Pt2AgS3 in P-3m1, neutral S-on-Pt antisite (6-fold site), 36-atom cell, from the pure elements | HSE (remark: doubtful: it includes the strain energy of another functional's geometry) | formation energy 2.99 eV
Mg₂AlBiO₆ in R3, no. 146, neutral V_Mg defect (site 2 of 2), vs. pure elements, 40 atoms/cell | mBEEF (remark: doubtful: it includes the strain energy of another functional's geometry) | formation energy 9.09 eV
LaNiRuGe₂ in I4̄m2, no. 119, neutral Ni_Ru defect, vs. pure elements, 25 atoms/cell | PET-OMat-S (machine-learned potential) | formation energy -0.09 eV
K₂LiAlH₆ in Fm3̄m, no. 225, neutral V_H defect, vs. pure elements, 40 atoms/cell | r²SCAN | formation energy 1.48 eV
TiSn₂PtSe₈ in P3m1, no. 156, neutral Oᵢ defect, vs. pure elements, 36 atoms/cell | rVV10 | formation energy -0.72 eV
PdAl4Si in I41/amd, neutral Al vacancy, 48-atom cell, from the pure elements | HSE (remark: doubtful: it includes the strain energy of another functional's geometry) | formation energy 1.21 eV
BaCaRh₂Ge₂ in P4mm, no. 99, neutral Ge_Rh defect, vs. pure elements, 24 atoms/cell | MACE-MPA-0 (machine-learned potential) | formation energy 1.69 eV
MgRhCu₂ in P4/mmm, no. 123, neutral V_Cu defect, vs. pure elements, 32 atoms/cell | HSE (remark: doubtful: it includes the strain energy of another functional's geometry) | formation energy 1.36 eV
Hf₂TiPt₉ in P4/mmm, no. 123, neutral V_Hf defect, vs. pure elements, 48 atoms/cell | optPBE-vdW (remark: doubtful: it includes the strain energy of another functional's geometry) | formation energy 3.28 eV
Th3P4-type Pa₃As₄, neutral Asᵢ defect, As-rich environment, 28 atoms per supercell | HSE (remark: doubtful: it includes the strain energy of another functional's geometry) | formation energy 2.12 eV
La₃Y₂LuO₉ in P3m1, no. 156, neutral Lu_Y defect (site 1 of 2), vs. pure elements, 30 atoms/cell | GGA-PBEsol | formation energy 0.21 eV
PdNi₂Ge₂Si in P4mm, no. 99, neutral V_Pd defect, vs. pure elements, 24 atoms/cell | optPBE-vdW (remark: doubtful: it includes the strain energy of another functional's geometry) | formation energy 0.97 eV